DFT results

Crystal  Space group  Theory  Lattice constant a [Å]  Lattice constant c [Å]
Ba2AgIn3Sn4  P-4m2  r²SCAN  5.145  11.46